DFT results

GGA-PBEsol gives boron at the beryllium position in alpha-beryllia (net charge +1 e) a distance from B to O (the 4 nearest O) of 1.51 Å and a stretching force constant between B and O (the 4 nearest O) of 7.6 eV/Å².
HSE predicts that a boron interstitial in magnesia (net charge +3 e) has a distance from B to O (the 4 nearest O) of 1.49 Å, a stretching force constant between B and O (the 4 nearest O) of 8.6 eV/Å², a distance from B to Mg (the 4 nearest Mg) of 2.16 Å and a stretching force constant between B and Mg (the 4 nearest Mg) of 8.7 eV/Å².